| Crystal | Space group | Functional | Hole mass (along b) [m_e] | Hole mass (along c) [m_e] |
|---|---|---|---|---|
| orthorhombic K2Ce2S5 | Cmce | r²SCAN+rVV10 | 1.0 | 1.1 |